Calculated properties

compound, space group, case, theory, remark, result
InGa7Se6S2, P3m1, "Cd substituting for In, 1 in 4", r²SCAN+D3(BJ), doubtful, net spin moment of the cell 0.333 μB; largest spin moment on one atom 0.018 μB
monoclinic Mg3Cd2Zn3O8, Pm, "neutral Mg vacancy (V_Mg) (site 3 of 3), 32-atom host supercell", r²SCAN+D3(BJ)-ATM, -, net spin moment of the cell 2 μB; largest spin moment on one atom 0.523 μB
monoclinic Hg4Zn2Se3Te3, Pm, "Sb substituting for Te (Sb_Te) (next to 4 Hg), 1-in-6 replacement", mBEEF, "doubtful: the moment doesn't fit the electron count, so bands are partly filled on this k-mesh", net spin moment of the cell 0.629 μB; largest spin moment on one atom 0.100 μB
BaB2PbO6, R-3, "N substituting for O, 1 in 24", PBEsol, -, net spin moment of the cell 1 μB; largest spin moment on one atom 0.475 μB
orthorhombic ScVO4, Cmcm, "Sn substituting for vanadium (Sn_V), 1-in-6 replacement", PBEsol, -, net spin moment of the cell 1 μB; largest spin moment on one atom 0.300 μB
tetragonal FrLiWO4, I-4, "neutral Li-on-W antisite (Li_W), 28-atom host supercell", PBEsol, -, net spin moment of the cell 5 μB; largest spin moment on one atom 0.998 μB
Ge7Si3, I-4m2, "neutral Si vacancy (site 1 of 2), 50-atom cell", LDA, doubtful, net spin moment of the cell 0.230 μB; largest spin moment on one atom 0.032 μB
tetragonal ScSi2NbO8, I-4, "Ga substituting for Si (Ga_Si) (site 2 of 2), 1-in-4 replacement", r2SCAN, -, net spin moment of the cell 1 μB; largest spin moment on one atom 0.108 μB
rhombohedral InAl4AsSb4, R3m, "Mg substituting for In (Mg_In), 1-in-4 replacement", PBEsol, "doubtful: the moment doesn't fit the electron count, so bands are partly filled on this k-mesh", net spin moment of the cell 0.555 μB; largest spin moment on one atom 0.063 μB
rhombohedral GaF3, -, "neutral F vacancy (V_F), 32-atom host supercell", r2SCAN, -, net spin moment of the cell 1 μB; largest spin moment on one atom 0.056 μB
wurtzite-stannite Cu2HgSiS4, -, "Ru substituting for Cu (Ru_Cu), 1-in-8 replacement", vdW-DF-cx, -, net spin moment of the cell 3.002 μB; largest spin moment on one atom 1.927 μB
Al8PAs3Sb4, R3m, "Sn substituting for Sb (site 1 of 4), 25% Sn", TASK, doubtful, net spin moment of the cell 0.356 μB; largest spin moment on one atom 0.142 μB
cubic Cs2TiF6, Fm-3m, "vanadium substituting for Ti, 1-in-4 replacement", LDA, -, net spin moment of the cell 1 μB; largest spin moment on one atom 1.005 μB
palmierite-type Ba3V2O8, -, "Lu substituting for vanadium (Lu_V), 1-in-4 replacement", PBEsol, -, net spin moment of the cell 0.000 μB
Fr4OCl2, I4/mmm, "P substituting for O, 1 in 5", r2SCAN, "doubtful: the moment doesn't fit the electron count, so bands are partly filled on this k-mesh", net spin moment of the cell 1.245 μB; largest spin moment on one atom 0.770 μB
monoclinic NiBiF5, C2/c, "Pb substituting for Bi (Pb_Bi), 1-in-4 replacement", vdW-DF2, not the ground state, net spin moment of the cell 7 μB; largest spin moment on one atom 1.613 μB